First-principles data

## Σ21 (541)[-111] symmetric tilt grain boundary in rock-salt TiN
DFT-r2SCAN results
minimum N–N separation: 2.57 Å
d_min(N-Ti): 1.92 Å
minimum Ti–Ti separation: 2.61 Å